Computed values

* AlN, Ca at the Al position (Ca_Al), most favourable atomic arrangement for each defect charge: DD-r²SCAN (remark: not checked against measurements) lowest principal value of the elastic dipole (positive if it expands the crystal) (charge 0) 14.0 eV, middle principal value of the elastic dipole (positive if it expands the crystal) (charge 0) 18.2 eV, highest principal value of the elastic dipole (positive if it expands the crystal) (charge 0) 18.7 eV
* LiCaSn (space group P6̄m2, hexagonal), r2SCAN-optimized geometry: GGA-PBEsol mean Fermi velocity 4.35 ×10⁵ m/s
* bare W(110) surface, reaction Hf(NMe2)4 → Hf(NMe2)3* + NMe2* (Hf(NMe2)4 = tetrakis(dimethylamido)hafnium) at a full inhibitor layer of pyridine (bound by pyridine → C5H4N* + ½ H2; 4.7 per nm²), less one molecule per cell,, A = 1.48 nm² per cell: r²SCAN+rVV10 (remark: the inhibitors move aside, over an unknown barrier) Bader charge of the reacting W atom at the transition state 0.37 e, Bader charge of the reacting Hf atom at the transition state 2.35 e, Bader charge of the reacting N atom at the transition state -1.18 e
* reaction Ru(chd)* → Ru* + chd* on Al-terminated RuAl(100), chd: 1,3-cyclohexadiene: harmonic transition-state theory on rev-vdW-DF2 (remark: this method missed its lab check on barriers; only an estimate, as no saddle converged) log10 of the forward rate constant in s⁻¹ (200 °C) -4.6, log10 of the forward rate constant in s⁻¹ (300 °C) -1.7, log10 of the forward rate constant in s⁻¹ (400 °C) 0.4, log10 of the backward rate constant in s⁻¹ (300 °C, per site at unit coverages) 6.9
* monoclinic HfO2 (space group P21/c), Mo on Hf's site, charge +2, no free-carrier scattering, 1e20 defects/cm³: r²SCAN + T-matrix and Boltzmann transport (remark: this method missed its lab check on dopants that give free carriers; the defect's scattering is probably a little low; the host's anharmonic force constants fit less well than usual) mean phonon-defect scattering rate (1.5 THz) 1.6 ns⁻¹, mean phonon-defect scattering rate (2 THz) 5.4 ns⁻¹, mean phonon-defect scattering rate (3 THz) 30 ns⁻¹, mean phonon-defect scattering rate (4 THz) 53 ns⁻¹, mean phonon-defect scattering rate (6 THz) 72 ns⁻¹, mean phonon-defect scattering rate (8 THz) 120 ns⁻¹
* amorphous 1:1:4 indium-gallium-zinc oxide, O atom (bonded to 1 In and 3 Zn; 2.54 Å from the defect) at interstitial H (charge -1; as H on metal; nearest metals Zn at 1.7 Å, In at 2.0 Å, Zn at 2.4 Å, Zn at 3.1 Å and Ga at 3.3 Å): r²SCAN (remark: not checked against measurements; a learned potential made the glass; usually not the lowest form at this charge; without the cell's charged background, about 0.2 eV higher per unit of positive charge; with the core hole its sign may differ) initial-state O 1s binding-energy shift (relative to its element's mean in the defect-free film) 0.04 eV, initial-state O 1s binding-energy shift (relative to the same atom without the defect) -0.51 eV
* monoclinic ZrO2 (space group P21/c), interstitial O, in its lowest form at each charge: HSE (remark: not checked against measurements) change in formation energy at a hydrostatic volume change of -1.5% (charge 0) 63 meV, change in formation energy at a hydrostatic volume change of +1.5% (charge 0) -57 meV, change in formation energy at -2% biaxial strain in the (001) plane (charge 0) 94 meV, change in formation energy at +2% biaxial strain in the (001) plane (charge 0) -90 meV, change in formation energy at -1% strain under uniaxial stress along [100] (charge 0) 4 meV, change in formation energy at +1% strain under uniaxial stress along [100] (charge 0) -5 meV
* CO adsorbed on Al-terminated γ-TiAl(110): detailed balance with unit sticking on r²SCAN+rVV10//rev-vdW-DF2 (remark: the same calculation in rev-vdW-DF2 missed its lab check on binding energies; the slab's lower magnetic state isn't used) log10 of the desorption rate constant in s⁻¹ (200 °C) -1.1, log10 of the desorption rate constant in s⁻¹ (300 °C) 2.0, log10 of the desorption rate constant in s⁻¹ (400 °C) 4.1